First-principles data

[r²SCAN] PdAgGa4 (space group Fddd): density of states at the Fermi level = 0.33 per eV per atom
[r²SCAN] Mg2PdGa3 (space group P63/mmc): density of states at the Fermi level = 0.23 per eV per atom
[r²SCAN] Ni3Rh3Ga2 (space group Pmmm): density of states at the Fermi level = 0.67 per eV per atom
[r²SCAN] Y2Zr4Ga3C3 (space group C2/c): density of states at the Fermi level = 0.32 per eV per atom
[r²SCAN] La2Ni5Zn2 (space group R-3m): density of states at the Fermi level = 0.50 per eV per atom
[r²SCAN] ThPd6Pb (space group P4/mmm): density of states at the Fermi level = 0.19 per eV per atom
[r²SCAN] Sc3Pd2Al4 (space group C2/m): density of states at the Fermi level = 0.42 per eV per atom
[r²SCAN] FeNi6As (space group P4/mmm): density of states at the Fermi level = 0.77 per eV per atom
[r²SCAN] NiRhPt6 (space group P4/mmm): density of states at the Fermi level = 1.09 per eV per atom
[r²SCAN] BaSrPd2Tl4 (space group Amm2): density of states at the Fermi level = 0.48 per eV per atom
[r²SCAN] Sr2Pt4In3Ge (space group P-4m2): density of states at the Fermi level = 0.42 per eV per atom
[r²SCAN] Sr2Ni4Ga3Si (space group P-4m2): density of states at the Fermi level = 0.59 per eV per atom
[r²SCAN+rVV10] Ba2ZnGeN (space group P21/m): density of states at the Fermi level = 0.37 per eV per atom
[r²SCAN] Hf3TiSb2 (space group Immm): density of states at the Fermi level = 0.36 per eV per atom
[r²SCAN] Sr2Zn15In2 (space group R-3m): density of states at the Fermi level = 0.22 per eV per atom
[r²SCAN] Hf5CuSb3 (space group P63/mcm): density of states at the Fermi level = 0.42 per eV per atom